thortveitite-type Sc₂Ge₂O₇ (No. 12) by HSE06 -> cell volume per atom 12.5 Å³/atom